Simulation summary

With DFT (r2SCAN), we obtain for NiPt₈Ru₂ in C2/m an electrons per atom (filled shells, Ni 3d) of 8.7, a band centre from the Fermi level (filled shells, Ni 3d) of -2.15 eV, an electrons per atom (filled shells, Ru 4d) of 7.2, a band centre from the Fermi level (filled shells, Ru 4d) of -3.04 eV, an electrons per atom (filled shells, Pt 5d) of 8.9 and a band centre from the Fermi level (filled shells, Pt 5d) of -3.72 eV.
Calculations on NiAs-type NbS in P6₃/mmc with DFT (r2SCAN) yield an electrons per atom (filled shells, Nb 4d) of 4.4, a band centre from the Fermi level (filled shells, Nb 4d) of -3.43 eV, an electrons per atom (filled shells, S 3p) of 4.3 and a band centre from the Fermi level (filled shells, S 3p) of -6.13 eV.
With DFT (r2SCAN), we obtain for AuLaPdSr in Amm2 an electrons per atom (filled shells, Au 5d) of 9.7 and a band centre from the Fermi level (filled shells, Au 5d) of -4.94 eV.
With DFT (r2SCAN), we obtain for AmBaInO₄ in P2₁/c an electrons per atom (filled shells, Ba 5p) of 5.8, a band centre from the valence band top (filled shells, Ba 5p) of -12.70 eV, an electrons per atom (filled shells, In 5s) of 0.5, a band centre from the valence band top (filled shells, In 5s) of -6.80 eV, an electrons per atom (filled shells, In 5p) of 0.7 and a band centre from the valence band top (filled shells, In 5p) of -4.71 eV.
With r2SCAN+rVV10, we obtain for C₆H₈N₂O₃ in P1̄ an electrons per atom (filled shells, C 2p) of 2.4, a band centre from the valence band top (filled shells, C 2p) of -5.80 eV, an electrons per atom (filled shells, H 1s) of 0.6, a band centre from the valence band top (filled shells, H 1s) of -6.14 eV, an electrons per atom (filled shells, O 2p) of 4.4 and a band centre from the valence band top (filled shells, O 2p) of -4.96 eV.
With DFT (r2SCAN), we obtain for CaPt₂Si in P6₂22 an electrons per atom (filled shells, Pt 5d) of 9.1, a band centre from the Fermi level (filled shells, Pt 5d) of -3.80 eV, an electrons per atom (filled shells, Si 3p) of 3.1 and a band centre from the Fermi level (filled shells, Si 3p) of -4.09 eV.
With DFT (r2SCAN), we obtain for O₃SnSr in P4/mbm an electrons per atom (filled shells, Sn 5s) of 0.6, a band centre from the valence band top (filled shells, Sn 5s) of -6.66 eV, an electrons per atom (filled shells, Sn 5p) of 0.9, a band centre from the valence band top (filled shells, Sn 5p) of -3.77 eV, an electrons per atom (filled shells, O 2p) of 5.2 and a band centre from the valence band top (filled shells, O 2p) of -1.79 eV.
Calculations on CRu₂SrZn₂ in P4/mmm with DFT (r2SCAN) yield an electrons per atom (filled shells, Ru 4d) of 7.5, a band centre from the Fermi level (filled shells, Ru 4d) of -2.33 eV, an electrons per atom (filled shells, Zn 3d) of 10, a band centre from the Fermi level (filled shells, Zn 3d) of -7.18 eV, an electrons per atom (filled shells, C 2p) of 3.2 and a band centre from the Fermi level (filled shells, C 2p) of -4.28 eV.
Calculations on Ba₃Cl₂Cu₂O₄ in Pmma with r2SCAN+U yield an electrons per atom (filled shells, Ba 5p) of 5.9, a band centre from the valence band top (filled shells, Ba 5p) of -11.55 eV, an electrons per atom (filled shells, Cu 3d) of 9.3, a band centre from the valence band top (filled shells, Cu 3d) of -3.78 eV, an electrons per atom (filled shells, O 2p) of 5.3 and a band centre from the valence band top (filled shells, O 2p) of -2.17 eV.
With DFT (r2SCAN), we obtain for Ca3Ge4 in P63/m an electrons per atom (filled shells, Ge 4s) of 1.5, a band centre from the valence band top (filled shells, Ge 4s) of -8.20 eV, an electrons per atom (filled shells, Ge 4p) of 3.4 and a band centre from the valence band top (filled shells, Ge 4p) of -2.28 eV.
Calculations on GeN4H10F6 in P21/c with r2SCAN+rVV10 yield an electrons per atom (filled shells, Ge 4s) of 0.5, a band centre from the valence band top (filled shells, Ge 4s) of -7.86 eV, an electrons per atom (filled shells, Ge 4p) of 0.7, a band centre from the valence band top (filled shells, Ge 4p) of -5.02 eV, an electrons per atom (filled shells, N 2p) of 3.8 and a band centre from the valence band top (filled shells, N 2p) of -5.49 eV.
Calculations on NbPt₂Ta₅ in P4̄m2 with DFT (r2SCAN) yield an electrons per atom (filled shells, Ta 5d) of 4.0, a band centre from the Fermi level (filled shells, Ta 5d) of -2.65 eV, an electrons per atom (filled shells, Nb 4d) of 4.3, a band centre from the Fermi level (filled shells, Nb 4d) of -2.50 eV, an electrons per atom (filled shells, Pt 5d) of 8.7 and a band centre from the Fermi level (filled shells, Pt 5d) of -4.67 eV.